DFT results

With hybrid DFT (HSE06), we obtain for LaRhP (lanthanum rhodium phosphide) [I4_1md] (-1.6% uniaxial strain along [110]) a minimum optical phonon frequency ω_min at the Γ point (imaginary modes negative) of 86.58 cm⁻¹.
Calculations on SnZrCl6 (tin zirconium chloride) [R-3] (+0.8% uniaxial strain along [0001]) with hybrid DFT (HSE06) yield a minimum optical phonon frequency ω_min at the Γ point (imaginary modes negative) of 19.05 cm⁻¹.